| Compound | System | Method | Remark | Polycrystalline bulk modulus in the Hill approximation [GPa] | Polycrystalline shear modulus in the Hill approximation [GPa] |
|---|---|---|---|---|---|
| Lu- and Ta-codoped o-ZrO2 (Pca2₁), Lu at 6.25% and Ta at 6.25% of the cation sublattice | cell and ions relaxed to zero stress, single Zr28Lu2Ta2O64 SQS cell | HSE06 hybrid DFT | not checked against measurements | 204 | 107 |